Computed values

compound, space group, system, theory, remark, result
AuCsSe2S, "C2/c, #15", -, r2SCAN+D3(BJ)+SOC, -, calculated bandgap 1.83 eV
CaZrF6, Cmme, "neutral Ca-on-Zr antisite, 32-atom cell", r2SCAN meta-GGA, doubtful: the cell's symmetry or starting geometry may have kept it from a lower structure, mean radial displacement of the defect's first coordination shell (positive outward) 0.182 angstrom; max. displacement of host atoms 0.348 angstrom
PtTe, "R-3m, #166", -, rVV10, -, density of states N(E) averaged over approximately E_F ± 0.4 eV 0.499 states/eV per atom
Hf2MoZn2, Cmmm, -, PET-MAD-S 1.6 (machine-learned potential), without LO-TO splitting, highest phonon wavenumber at q = 0 (without LO–TO splitting) 266 cm-1
SnGe4O9, C2, "neutral Cu interstitial, 28-atom cell, from the pure elements", r2SCAN meta-GGA, -, defect formation enthalpy ΔH_f 1.85 eV
GaAu5Ba2, "I4mm, #107", -, HSE12, -, density of states N(E) averaged over approximately E_F ± 0.2 eV 0.348 states/eV per atom
arsenic triselenide, -, "substitutional Br impurity at the Se site (3-fold site) in a sheet, 1 in 27", HSE06 hybrid DFT, -, calculated maximum gap around the Fermi energy 1.214 eV; calculated energy separation between the highest filled and lowest empty states 0.000 eV
Sn3Si4Ge7, "Imm2, #44", "neutral antisite Si on the Sn sublattice (site 1 of 3), 28-atom cell, from the pure elements", r2SCAN meta-GGA, -, defect formation enthalpy ΔH_f -0.12 eV
CuRh5, "C2/m, #12", "(010)-oriented surface, 3.8 Å film", BEEF-vdW, -, vacuum work function 5.25 eV
RuMnYC2, "I-4m2, #119", "substitutional Co impurity at the Ru site, 1 in 5", DFT (PBEsol), doubtful, net spin magnetisation per cell 3.388 μ_B
cotunnite lead chloride, -, "(001)-oriented surface, 10.0 Å film", DFT (PBEsol), -, surface energy 0.31 J m-2
Mn4Al3GaGe4, I4mm, -, DFT (PBEsol), -, average volume per atom 14.4 Å³ per atom
Cu2Ag3, "R-3m, #166", "(10-11)-oriented surface, 12.0 Å film", DFT (PBEsol), -, vacuum work function 4.39 eV
Hf4Zr2SeS, "Amm2, #38", -, mBEEF, -, average volume per atom 19.1 Å³ per atom
Pt2B, Pnnm, "(010) surface, 8.4 Å film", HSE06 hybrid DFT, -, calculated bandgap 0.00 eV
CdCl2, R-3m, "sheet, 2 layers", rev-vdW-DF2, -, CBM depth below vacuum 4.51 eV
PdSr2, "I4/mcm, #140", -, PET-MAD-S 1.6 (machine-learned potential), -, average volume per atom 33.5 Å³ per atom
B11 TiAu, P4/nmm, "Zn substituting for Au, 1 in 16", HSE06 hybrid DFT, -, substitutional energy 0.34 eV
Ag3CaSr2, "P-3m1, #164", "(10-10)-oriented surface, 4.6 Å film", DFT (PBEsol), -, density of states N(E) averaged over approximately E_F ± 0.2 eV 0.626 states/eV per atom
B20 AlPt, "P213, #198", "substitutional Mn impurity at the Pt site, 12.5% Mn", HSE06 hybrid DFT, -, density of states N(E) averaged over approximately E_F ± 0.4 eV 0.167 states/eV per atom; DOS spin polarization near E_F -27.52 %; net spin magnetisation per cell 4.065 μ_B; highest spin magnetic moment among all atomic sites 4.225 μ_B
BaCaPtAl, R3m, "La substituting for Ba, 1 in 7", PET-MAD-S 1.6 (machine-learned potential), -, substitutional energy -0.01 eV
Y6In2C, Fm-3m, "(111) surface, 22.4 Å film", DFT (PBEsol), -, surface energy 1.08 J m-2
Pt4S2Se3Te3, "Pm, #6", "neutral vacant Se site (site 1 of 3), 24-atom cell", rMS-RPBEl, -, density of states N(E) averaged over approximately E_F ± 0.4 eV 0.303 states/eV per atom
NiTeO, P4/nmm, "Pd substituting for Ni, 1 in 8", r2SCAN meta-GGA, -, substitutional energy 0.49 eV
Hg2CdS3, "I-4m2, #119", "(100)-oriented surface, 6.2 Å film", HISS+SOC, -, ionization energy 6.44 eV
In2Ag6Au3, -, "film with its surfaces parallel to the (001) planes, about 10 Å thick (on the ordered crystal's own axes), with Bi for the outermost Ag", LDA (VWN), doubtful, density of states N(E) averaged over approximately E_F ± 0.2 eV 0.298 states/eV per atom
MoV3, "Cmcm, #63", -, r2SCAN+D3(BJ), -, density of states N(E) averaged over approximately E_F ± 0.2 eV 1.262 states/eV per atom
CoFe8, "I4/mmm, #139", -, r2SCAN meta-GGA, -, density of states N(E) averaged over approximately E_F ± 0.2 eV 0.636 states/eV per atom; DOS spin polarization near E_F -60.28 %; highest spin magnetic moment among all atomic sites 2.851 μ_B
GaRhCaSr, "R3m, #160", "(11-20)-oriented surface, 6.4 Å film", DFT (PBEsol), -, density of states N(E) averaged over approximately E_F ± 0.2 eV 0.731 states/eV per atom
SnFe2PbO6, "Pmn21, #31", "(010)-oriented surface, 11.0 Å film", r2SCAN meta-GGA, not the ground state; doubtful: it includes the strain energy of another functional's geometry, surface energy 0.70 J m-2
Y6As2PS3, "P-1, #2", "substitutional Br impurity at the S site (site 2 of 2), 1 in 9", mBEEF, -, density of states N(E) averaged over approximately E_F ± 0.4 eV 0.325 states/eV per atom
AlNiNO, "P4/nmm, #129", -, DFT (PBEsol), -, density of states N(E) averaged over approximately E_F ± 0.2 eV 0.507 states/eV per atom